Computed values

formula; system; functional; remark; segregation energy ΔE_seg from a bulk Ru substitutional site (negative if bound) [eV]
Ta in hcp Ru at the symmetric tilt grain boundary with boundary plane (101̄1) and rotation axis [12̄10]; substituting on the most open Ru site, one solute atom per 0.66 nm²; r²SCAN; this method missed its lab check; -0.37